Computed values

- Au2ZnSiO4 (I-4), on the lattice of Ag2ZnSiO4: DFT-HSE06 (remark: doubtful) calculated Eg 0.50 eV
- cubic AuBa₂P (Fm3̄m, no. 225), under biaxial strain of +1.5% in the (111) plane: DFT-PBEsol mean atomic volume 29.5 Å^3/atom